GGA-PBEsol run on orthorhombic Ti4CoCuAl4 (space group Amm2, No. 38) finished: enthalpy of formation = -0.39 eV atom⁻¹
PET-OMat-S (machine-learned potential) run on monoclinic Ge3SeTe2 (space group C2/c, No. 15) finished: enthalpy of formation = -0.11 eV atom⁻¹